Calculated properties

DFT (PBEsol) gives CaFe₂PAs(100) (space group #107) (t_film = 7.7 Å) a net magnetization of 0.19 μB/atom.

DFT (PBEsol) gives Al₂Cd(100) (space group #139) (t_film = 9.1 Å) a vacuum work function of 3.98 eV.

r2SCAN meta-GGA gives ordered BaHf₀.₅Zr₀.₅O₃ (space group #123) an electron effective mass of 0.53 m_0.

optB88-vdW predicts that Sn incorporated on the Bi sublattice (site 1 of 2) in ordered BiGa₀.₅Al₀.₅O₃ (space group #146) (1 in every 8 substituted) (remark: doubtful: it includes the strain energy of another functional's geometry) has a substitution energy E_sub of 0.54 eV.

DFT (PBEsol) gives N substituting for P (site 1 of 2) in Ga3PAs2 (space group P3m1) (1 in 6) a theoretical energy of the lowest unoccupied state relative to the highest occupied state of 0.000 eV.

DFT (PBEsol) gives neutral H at an interstitial site in ordered Mg₂Hf₀.₅Ti₀.₅O₄ (space group #12) (supercell of 28 atoms) (remark: doubtful) a total spin moment per cell of 1 μB and a maximum site-projected spin moment of 0.295 μB.

HSE06@PBE predicts that a 2D form of Bi₂SSeTe (space group #160) (2-layer) has a theoretical band gap of 0.81 eV.

DFT (PBE) predicts that CaGeSi(112̄0) (space group #160) (t_film = 3.9 Å) (remark: doubtful) has an IP of 3.07 eV.

DFT (PBEsol) gives NiCuAl(010) (space group #44) (t_film = 9.8 Å) a theoretical band gap of 0.00 eV.

HSE06@PBE gives the (111) surface of cubic K2PtBr6 (space group Fm-3m) (5.8 Å film) an E_vac − E_CBM of 4.47 eV.

revPBE gives Pt2CoNiCu4Al8 (space group Fmm2) a theoretical band gap of 0.00 eV.

DFT (PBE) gives Pb₄SnS₅(112̄0) (space group #166) (t_film = 4.2 Å) a specific surface energy of 0.15 J/m².

r2SCAN meta-GGA predicts that Pt₃CoSi₄ (space group #36) has a theoretical band gap of 0.00 eV.

Experiment gives bulk HfSe2 (CdI2 type, P-3m1) a band gap of 1.13 eV (indirect, optical absorption). PBE+D3(BJ) gives a 2D form of CdI2-type HfSe₂ (4-layer) a theoretical band gap of 0.35 eV.

DFT (PBE) predicts that ordered Sc₀.₄In₀.₂Al₀.₄N (space group #12) has a theoretical lowest direct band-gap energy E_dir of 1.604 eV.

DFT (PBEsol) gives the (110) surface of γ-CuBr (space group F-43m) (15.8 Å film) an IP of 5.10 eV.